Computed values

free-standing Hf0.5Zr0.5O2 slab (parent phase: polar orthorhombic Pca21, orientation: (001), cation layers: 6), polar axis c, Hf and Zr in alternate planes, 1×2 cell, with 2 × (OH⁻ added on the positive face and H⁺ added on the negative face), doped with 2 N for O and 1 O vacancy per 53 Å² cell, dopants in the outermost cation layer at the polarization's negative face
functional: PBEsol on r2SCAN+rVV10 geometries
remark: the same calculation in r2SCAN+rVV10 missed its lab check; includes a lasting rearrangement of the host; includes the doped film's leaving its phase with the dopants in the middle
segregation energy from the film's middle (negative if favorable): -0.568 eV per N

freestanding (-111)-oriented monoclinic HfO2 (P21/c) thin film with a thickness of 6 cation layers, bare, doped with 1 N for O and 1 F for O per 44 Å² cell, dopants in the outermost cation layer
functional: r2SCAN on r2SCAN+rVV10 geometries
remark: the same calculation in r2SCAN+rVV10 missed its lab check
segregation energy from the film's middle (negative if favorable): -0.812 eV per N